orthorhombic CePo₃Yb (Cmcm, orthorhombic) by r²SCAN+rVV10 -> net spin moment 0.00 μ_B/atom
cubic silver hexafluoroantimonate (AgSbF₆) (Ia-3, cubic) by r²SCAN shifted to the HSE06 gap -> optical absorption edge at 10 μm⁻¹ (direct transitions only) 5.41 eV, coefficient of direct absorption for 589 nm light 0.00 per μm, ideal PCE at 0.5 μm absorber thickness (direct transitions only) 0.0 %
RbOsO3 (P63/mmc) by HSE -> calculated minimum direct band gap 2.19 eV
tetragonal InV₂ (I4/mmm, tetragonal) by r²SCAN -> unscreened Drude plasma energy 2.75 eV, minimum Drude plasma frequency over polarization directions 1.19 eV, energy of the lowest plasmon mode 13.88 eV, total solar absorptance of an opaque surface 48 %, luminous transmittance of a 10 nm thick film 16 %, spectral width of the hyperbolic regime 0.07 eV
tetragonal AuBr₆K₂Mn (I4/m, tetragonal) by r²SCAN+U+rVV10 -> E_hull 68 meV atom⁻¹, ρ 4.52 g cm⁻³, formation energy with SOC -1.181 eV per atom
CuPdPt2O6 (Cmmm) by r²SCAN (remark: elastically unstable) -> ρ 9.81 g cm⁻³
C12H10Cl2N6O8 (P-1) by r²SCAN+rVV10 -> conduction-band effective mass 4.20 mₑ
orthorhombic Ca₂In₃La (Cmmm, orthorhombic) by r²SCAN -> G 23.4 GPa, Young's modulus (Y) 59.4 GPa, Poisson's ratio (μ) 0.27, ρ 5.33 g cm⁻³, bulk modulus under hydrostatic loading 42.3 GPa, A^U 2.3
orthorhombic AuBaSb₂ (Cmcm, orthorhombic) by r²SCAN+rVV10 -> volume 29.8 Å³/atom
monoclinic AsLa₆P₂S₃ (C2/m, monoclinic) by r²SCAN+rVV10 -> density of states at the Fermi energy 0.36 per eV per atom
tetragonal HgRu₂Y₃ (P4/mmm, tetragonal) by r²SCAN -> spectral width of the hyperbolic regime 0.00 eV, interband ε2 averaged over 800–2500 nm 23
orthorhombic C₂H₈NO₃P (P2₁2₁2₁, orthorhombic) by r²SCAN+rVV10 -> stiffness coefficient c11 65.5 GPa, stiffness coefficient c12 5.8 GPa, stiffness coefficient c13 13.7 GPa, stiffness coefficient c22 27.9 GPa, stiffness coefficient c23 18.4 GPa, stiffness coefficient c33 33.2 GPa